| Compound | Space group | Case | lab value | Functional | Result |
|---|---|---|---|---|---|
| monoclinic CoNi | C2/m | - | CoNi (Fm-3m): saturation moment per atom 1.2 μB (extrapolated to 0 K and infinite field, magnetic induction) | PBEsol | magnetization M 1.15 μB per atom |
| monoclinic Sn2PtSe4S2 | C2/m | - | - | r²SCAN+D3(BJ) | electron effective mass 0.36 m_0 |
| monoclinic TiNiCu2(010) | P21/m | thickness t = 5.6 Å | - | HSE06 | calculated band gap E_g 0.00 eV |
| BaCdOS | - | (11-20)-oriented slab, roughly 8 angstroms thick, using the ordered phase's crystallographic axes, outermost barium atoms replaced by lead | - | PBEsol | nearest-neighbor distance averaged over all atoms 2.240 Å; distance between the outermost atomic planes 6.394 Å; distance from a substituted site to the nearest host atom in the film 2.155 Å |
| hexagonal AgIn3(11-20) | P-6m2 | thickness t = 4.8 Å | - | AM05 | density of states within about 0.2 eV of the Fermi energy 0.478 states/eV per atom |
| MnNiSn | F-43m | - | - | SevenNet-0 (machine-learned potential) | arithmetic mean of the Voigt and Reuss shear moduli 21.15 GPa; Hill Young's modulus E_H 58.52 GPa; c11 113.2 GPa; c12 69.09 GPa; c44 20.57 GPa; Poisson's ratio ν_H in the Hill approximation 0.384 |
| monoclinic SrIrGe2 | C2/c | Na substituting for Sr (Na_Sr), site fraction 1/8 | - | PBEsol | ΔE_sub 1.83 eV |
| monoclinic Y4Se5Te | C2/m | neutral vacancy on the Se sublattice (V_Se) (site 2 of 3), pure-element reservoirs, 30-atom supercell | - | r²SCAN+rVV10 | E_f 3.62 eV |